Calculated properties

- Sn in bcc Mo (at the Σ13 (510)[001] STGB), solute coverage of 1.32 nm⁻²: RPBE (remark: the same calculation in r2SCAN missed its lab check) strongest-binding-site segregation energy, relative to the most stable site in bulk Mo (negative if bound) -1.18 eV